Si42C10O64 model of amorphous silicon oxycarbide containing 9 at.% carbon and no hydrogen, reaction Si-C + H2 → Si-H + H-C of one molecule with one Si-C bond, at one 1.89 Å bond picked as typical, with the attacked Si bonded to 2 O and 2 C, and the leaving C to 4 Si at angles of 84°, 103° and 112° to the bond, at the transition state | r²SCAN+rVV10 (remark: the glass is a bond-switching model; other bonds change too) | imaginary vibrational frequency with the remaining glass atoms frozen: 1183 cm⁻¹ | r(Si_attacked–C_leaving): 2.35 angstrom | Si–H attack distance (target atom to the attacking atom of the molecule): 1.61 angstrom | d(H_attacking–H_transferred): 1.07 angstrom | interatomic distance between the departing C and the migrating H: 1.36 angstrom
SiGe (F-43m) with Sb on 6.25% of the Si sites (1.5×10²¹ cm⁻³), ordered alloy, periodic array of neutral dopants, at the undoped r2SCAN lattice, no spin-orbit coupling | HSE06 on r²SCAN geometries (remark: not checked against measurements; the sampled k-points may miss some valleys) | penetration of the Fermi level into the conduction band of the impurity-free host with as many electrons in a uniform positive background: 0.376 eV